Calculated properties

## gaseous HfCl(NMe2), name: chloro(dimethylamido)hafnium
ωB97M-V without VV10//ωB97X-D3(BJ) results
remark: the spin-orbit correction may lower a closed shell slightly too much
μ: 3.59 D

## gas-phase reaction NbF5(OH2) → NbF5 + H2O
a collision-limit estimate on ωB97M-V//PBE0-D3(BJ) results
remark: not checked against measurements
upper bound on log10(k∞/s⁻¹) at 200 °C: 7.8
upper bound on log10(k∞/s⁻¹) at 300 °C: 9.3
upper bound on log10(k∞/s⁻¹) at 400 °C: 10.3